Computed values

* YAl3N4 (Cm), Au on Y's site, an ordered alloy: r2SCAN (remark: this charge state isn't settled) Bader charge of the Au atom (defect charge +1) 0.53 e
* Ga_Sn point defect in unsupported puckered 2D SnSe: r2SCAN+rVV10 (remark: a lower bound, as the guest's own compounds aren't counted; not checked against measurements) formation energy when neutral (Sn-rich, with Ga from solid Ga) 0.52 eV, formation energy when neutral (Se-rich, with Ga from solid Ga) -0.13 eV
* aqueous conversion of [WO(C6H6O7)(OH)(H2O)] (distorted octahedral, doublet, ligand bound by 1 alcohol OH and 2 carboxyl O, protonated at carboxyl O and coordinated alcohol O) to [W(C6H6O7)(OH)3(H2O)] (octahedral, doublet, ligand bound by 1 alcohol O and 1 carboxyl O, protonated at carboxyl O ×2), balanced by liquid water; ligand, in any protonation state: citrate: ωB97M-V/SMD//B3LYP-D4 with no outer waters (remark: not checked against measurements) standard Gibbs energy change at 25 °C 13.3 kJ/mol
* magnesium-doped Hf0.25Zr0.75O2 in the polar Pca2_1 phase, Mg on 3.12% of cation sites with compensating V_O on 1.56% of O sites, fully relaxed, single Zr24Hf7MgO63 SQS: r2SCAN+rVV10 effective coordination number of O 3.4, mean bond length of O 2.138 Å
* monoclinic hafnium(IV) oxide (P21/c, #14), Y–Zr complex (YHf–ZrHf), charge 0, spin 1/2, about C1 symmetry, nucleus: Hf with 7 O at 2.05 to 2.18 Å, 2.16 Å from the atom with the most spin: HSE06 (remark: the isotropic part lacks core polarization) isotropic ¹⁷⁷Hf hyperfine coupling a -17.3 MHz, axial ¹⁷⁷Hf hyperfine coupling b (A∥ = a + 2b) -0.69 MHz
* α-Al2O3 (R-3c), C on O's site next to La on Al's site, in its lowest form at each charge: HSE06 (remark: the supercell may bias an open shell's anisotropy; its two charges lie on unlike sites or axes; not checked against measurements) transition level above the valence band top at a hydrostatic volume change of -1.5% (0/-1) 4.540 eV, transition level above the valence band top at a hydrostatic volume change of +1.5% (0/-1) 4.418 eV, transition level above the valence band top at -2% biaxial strain in the (001) plane (0/-1) 4.800 eV, transition level above the valence band top at +2% biaxial strain in the (001) plane (0/-1) 3.949 eV, transition level above the valence band top at -1% strain under uniaxial stress along [100] in the most favourable orientation (0/-1) 4.623 eV, transition level above the valence band top at +1% strain under uniaxial stress along [100] in the most favourable orientation (0/-1) 4.469 eV
* splitting of Si(CH3)(OH)2–OSiH3 (a cluster mimicking low-k organosilica) at the Si–O bond by HF2⁻ under aqueous conditions, no further explicit waters, etchant at 1 mol/L, associative path: ωB97M-V/SMD//B3LYP-D4 (remark: this method missed its lab check; with so few waters the separated reactants lie too high, so the etchant seems too reactive) Gibbs energy of the reactant complex relative to the separated reactants (25 °C) -5.6 kJ/mol, Gibbs energy of the first transition state relative to the separated reactants (Si-F forms, 25 °C) 37.2 kJ/mol, Gibbs energy of the intermediate relative to the separated reactants (adduct, 25 °C) 27.2 kJ/mol, Gibbs energy of the second transition state relative to the separated reactants (Si-O breaks, 25 °C) 37.1 kJ/mol, Gibbs energy of the product complex relative to the separated reactants (25 °C) -0.4 kJ/mol
* substitutional Pd on the Ti site 1.0 Å below the Si-terminated C49-TiSi2(021) surface, axes a < c < b: BEEF-vdW on rescaled rev-vdW-DF2 geometries (remark: the same calculation in rev-vdW-DF2 missed its lab check on pure metals; the real surface would probably be partly covered by its own adatoms) substitution energy (Pd taken from solid Pd, Ti returned to solid Ti) 1.15 eV, segregation energy (from the like site 4.5 Å deep, negative if this site is favored) -1.39 eV
* MgO (magnesium monoxide) (Fm-3m, #225), Li–N complex (LiMg–NO), charge -1, spin 1/2, about C4v symmetry, nucleus: O with 6 Mg at 2.07 to 2.13 Å, 3.01 Å from the atom with the most spin, mean of 4 alike: PBEsol on HSE06 geometries isotropic ¹⁷O hyperfine coupling a 1.86 MHz, axial ¹⁷O hyperfine coupling b (A∥ = a + 2b) -0.14 MHz, quadrupole coupling eQVzz/h of ¹⁷O 0.38 MHz, net spin on the atom (in its Voronoi cell) -0.002 electrons
* V_O with added Cl near the a-La2O3/a-SiO2 interface, at a depth of 1.8 Å in amorphous La2O3 from interface 1: TASK (remark: one site in one model; shallow levels aren't counted; includes a wider rearrangement of the stack) stable charge with the Fermi level at the VBM of amorphous La2O3 1 e, stable charge with the Fermi level at the CBM of amorphous La2O3 -1 e
* amorphous In-Ga mixed oxide with a molar In-to-Ga ratio of 1:5, Ga atom (bonded to 5 O at 1.82 to 2.34 Å), quenched structure 4, no defects: HSE06 on r2SCAN geometries (remark: such values missed their lab check; a learned potential made the glass; the sign means little, as η is near 1) quadrupole coupling C_Q of ⁷¹Ga 29.3 MHz
* Au (Fm-3m), interstitial B next to a vacancy of Au: PBEsol + defect scattering theory (remark: another form has nearly the same energy) residual resistivity in the dilute limit 5.66 μΩ cm per at.%
* (001)-stacked superlattice of perovskite-structured SrTiO3 and SrZrO3, 2 and 2 cation planes in turn, stress-free, space group Pmc21, pseudocubic axes a ≤ b, single domain at 0 K and fixed strain: PBEsol (remark: the same calculation in r2SCAN+rVV10 missed its lab check; the cell is polar, so this may be a frozen ferroelectric's response; omits the quantum motion that keeps real SrTiO3 non-polar) permittivity between fields of ±1 MV/cm (normal to the layers) 56.9, polarization induced by 1 MV/cm (normal to the layers) 4.95 μC/cm², energy density stored at 1 MV/cm (normal to the layers) 2.47 J/cm³
* Cu (copper) (Fm-3m, #225), substitutional Zr-S pair (both on Cu sites), 108-site supercell, r = 2.56 Å, lattice-site spacing 2.53 Å, no neighbours of the host in common: r2SCAN change in the relaxation volume on pairing 0.5 Å³, largest displacement of a host atom 0.24 Å, Bader charge of Zr 1.56 e, shortest Zr-Cu distance 2.63 Å, displacement of Zr off the lattice site 0.24 Å, Bader charge of S -0.85 e
* amorphous HfO2 on monolayer MoS2, O atom (bonded to 2 Hf at 1.97 to 1.98 Å with an angle of 102°; 0.0 Å from the defect's centre; 1.2 Å into the amorphous HfO2 from the interface) at an O dangling bond (backed by two Hf) (charge -1; 1.2 Å into the amorphous HfO2 from the interface) in a stack: r2SCAN ΔSCF on HSE06+D3(BJ) geometries (remark: atoms' shifts narrowly missed their lab check; one small model of the interface) core-level O 1s binding-energy shift (relative to the mean line inside the amorphous HfO2 without the defect) -1.57 eV
* amorphous Ga-Zn oxide (Ga:Zn = 1:1), 13 O atoms (those within 4 Å of the defect) at interstitial H (charge -1; as H on metal; nearest metals Zn at 1.6 Å, Zn at 2.0 Å, Zn at 3.2 Å, Ga at 3.2 Å and Zn at 3.5 Å): r2SCAN (remark: not checked against measurements; a learned potential made the glass; usually not the lowest form at this charge; without the cell's charged background, about 0.2 eV higher per unit of positive charge) mean initial-state O 1s binding-energy shift (relative to the same atoms without the defect) -0.09 eV